formula	system	method	result
gaseous AlH3(SMe2)	name: (dimethyl sulfide)trihydridoaluminium	ωB97X-D3(BJ)	Al–H interatomic distance (central atom to ligand) 1.598 angstrom; distance between Al and S 2.428 angstrom; H-Al-H bond angle (min.) 117 deg; widest angle at aluminum between two Al–H bonds 119 deg; smallest H–Al–S valence angle 96 deg; widest H–Al–S angle 99 deg
gaseous [AlH2(NMe2)]2	-	PBE0-D3(BJ)	Al-H bond length (central atom to ligand) 1.592 angstrom; Al-N bond length (central atom to ligand) 1.962 angstrom; intrinsic atomic orbital (IAO) charge of the central Al atom 0.77 e; Bader charge of the central Al atom 2.33 e; intramolecular distance between the two central atoms 2.773 angstrom
gaseous AlH2(NH3)	name: amminedihydridoaluminium	ωB97X-D3(BJ)	Al–H interatomic distance (central atom to ligand) 1.607 angstrom; distance between Al and N 2.089 angstrom; angle between two Al–H bonds 117 deg; angle H-Al-N 97 deg
gaseous AlH(iBu)⁻	singlet, anion of: hydrido(isobutyl)aluminium	ωB97X-D3(BJ)	Al–H interatomic distance (central atom to ligand) 1.698 angstrom; Al–C interatomic distance (central atom to ligand) 2.053 angstrom; angle C-Al-H 95 deg
gaseous AlH(OiPr)⁻	singlet, anion of: hydrido(isopropoxo)aluminium	ωB97X-D3(BJ)	Al–H interatomic distance (central atom to ligand) 1.729 angstrom; distance between Al and O 1.789 angstrom; angle H-Al-O 96 deg
gaseous AlH2(OtBu)⁺	doublet, cation of: (tert-butoxo)dihydridoaluminium	ωB97X-D3(BJ)	Al–H interatomic distance (central atom to ligand) 1.559 angstrom; distance between Al and O 1.771 angstrom; angle between two Al–H bonds 140 deg; smallest H–Al–O valence angle 109 deg; widest H–Al–O angle 111 deg
reactant complex of the gas-phase ligand exchange WH2Cp2 + AlCl3 → WHCp2Cl + AlHCl2	total electron spin 0	ωB97X-D3(BJ)	Al-H bond distance (bond that forms during the reaction) 1.98 angstrom; Mayer bond order of the Al–H bond formed in the reaction 0.20
homogeneous gas reaction AlH(CH3)2 + O → Al(CH3)2 + OH (abstraction by O)	-	ωB97X-D3(BJ)	R_Al–H (reacting bond in reactant 1) 1.59 angstrom; Al-H Mayer BO (reacting bond, reactant 1) 0.94; Hirshfeld atomic charge on aluminum in reactant 1 0.55 e
initial complex formed between AlH(CH3)2 and N2H4 in the gas phase before protolytic cleavage to Al(NH2NH)(CH3)2 and H2	total electron spin 0	ωB97X-D3(BJ)	length of the Al–H bond that is cleaved in the reaction 1.62 angstrom; Al–H Mayer BO (bond cleaved in the reaction) 0.91; length of the H–N bond that is cleaved in the reaction 1.02 angstrom; H–N Mayer BO (bond cleaved in the reaction) 0.97; Al-N bond distance (bond that forms during the reaction) 2.08 angstrom; Mayer bond order of the Al–N bond formed in the reaction 0.49
prereaction complex for the ligand exchange AlH(CH3)2(g) + SiH2Cl2(g) → Al(CH3)2Cl(g) + SiH3Cl(g)	total electron spin 0	ωB97X-D3(BJ)	length of the Al–H bond that is cleaved in the reaction 1.62 angstrom; Al–H Mayer BO (bond cleaved in the reaction) 0.77; length of the Si–Cl bond that is cleaved in the reaction 2.10 angstrom; Si–Cl Mayer BO (bond cleaved in the reaction) 0.95; Al-Cl bond distance (bond that forms during the reaction) 2.50 angstrom; Mayer bond order of the Al–Cl bond formed in the reaction 0.34
gaseous AlH2(hmds)⁻	doublet, anion of: (bis(trimethylsilyl)amido)dihydridoaluminium	ωB97X-D3(BJ)	Al–H interatomic distance (central atom to ligand) 1.632 angstrom; distance between Al and N 1.903 angstrom; angle between two Al–H bonds 110 deg; smallest H–Al–N valence angle 107 deg; widest H–Al–N angle 109 deg
gaseous AlH(NEtMe2)⁺	doublet, cation of: (ethyldimethylamine)hydridoaluminium	ωB97X-D3(BJ)	Al–H interatomic distance (central atom to ligand) 1.589 angstrom; distance between Al and N 1.998 angstrom; angle H-Al-N 106 deg
gaseous AlHF2	-	PBE0-D3(BJ)	Al-H bond length (central atom to ligand) 1.557 angstrom; Al-F bond length (central atom to ligand) 1.639 angstrom; intrinsic atomic orbital (IAO) charge of the central Al atom 1.47 e; Bader charge of the central Al atom 2.44 e
gaseous AlH(iPr)	name: hydrido(isopropyl)aluminium	ωB97X-D3(BJ)	Al–H interatomic distance (central atom to ligand) 1.611 angstrom; Al–C interatomic distance (central atom to ligand) 1.985 angstrom; angle C-Al-H 114 deg
gaseous AlH(OMe)⁺	singlet, cation of: hydrido(methoxo)aluminium	ωB97X-D3(BJ)	Al–H interatomic distance (central atom to ligand) 1.540 angstrom; distance between Al and O 1.591 angstrom; angle H-Al-O 180 deg
gaseous AlHMe	name: hydrido(methyl)aluminium	ωB97X-D3(BJ)	Al–H interatomic distance (central atom to ligand) 1.605 angstrom; distance between Al and C 1.965 angstrom; angle C-Al-H 117 deg